Simulation summary

| compound | symmetry | system | method | remark | result |
|---|---|---|---|---|---|
| tetragonal ordered In2.5Ga0.5S4 | I-4, tetragonal | neutral native gallium interstitial (Ga_i), 28-atom cell | DFT-PBEsol | - | DOS within ~0.4 eV of E_F 0.171 states/eV per atom |
| Hf2RuSi2 | C2/m | (010) surface, 8.0 Å film | PET-OMAD-S (machine-learned potential) | - | surface formation energy 2.44 J/m2 |
| monoclinic CaIrO4 | P2_1/c, monoclinic | - | MACE-MPA-0 (machine-learned potential) | without LO-TO splitting | maximum zone-center phonon frequency (no LO-TO splitting) 715 1/cm |
| Mo7CrN8 | P3m1 | - | DFT (LDA) | - | DOS within ~0.4 eV of E_F 0.423 states/eV per atom |
| monoclinic Mg3Cd3SSe5 | Cm, monoclinic | - | TASK | - | theoretical electronic band gap 3.43 eV |
| Cs2MnF2Cl4 | I4/mmm | (100) surface, 3.4 Å film | DFT-HSE06 | - | average distance from each atom to its closest neighbor 2.371 Å; film thickness measured between the outermost atomic centers 3.274 Å; minimum distance between any two atoms 1.793 Å |
| tetragonal LaZrPd2 | P4/mmm, tetragonal | - | r2SCAN+rVV10 | doubtful: it includes the strain energy of another functional's geometry | heat of formation -0.69 eV/atom |
| tetragonal Ti2PdIn | P4/mmm, tetragonal | cobalt substituting for palladium (CoPd), 1 in 8 | DFT-PBEsol | - | DOS within ~0.4 eV of E_F 1.160 states/eV per atom; total magnetization of the cell 0.082 Bohr magnetons; maximum site-projected spin moment 0.223 Bohr magnetons |
| monoclinic FeRhS4 | P2_1/c, monoclinic | neutral sulfur antisite on the rhodium site (SRh), 24-atom cell, from the pure elements | PET-OMAD-S (machine-learned potential) | - | formation energy E_f 4.37 eV |
| WP2 | Cmc21 | Se substituting for W, 1 in 12 | DFT-HSE06 | - | DOS within ~0.4 eV of E_F 0.122 states/eV per atom |
| MnPt6Ni5 | P2/m | (001) surface, 12.9 Å film | DFT-PBEsol | - | magnetization M 0.66 Bohr magnetons per atom |
| monoclinic BaSrCrO4 | P2_1/m, monoclinic | (010) surface plane, 8.7 Å film | DFT-PBEsol | - | maximum site-projected spin moment 1.470 Bohr magnetons |